{"compound": "TiNb4N5", "space_group": "C2/m", "system": "at 3 GPa", "method": "PET-OMat-S (machine-learned potential)", "cell volume per atom [Å³ per atom]": 11}
{"compound": "Cu2CdSe4", "space_group": "I41/a", "method": "r²SCAN", "enthalpy of formation [eV per atom]": -0.2}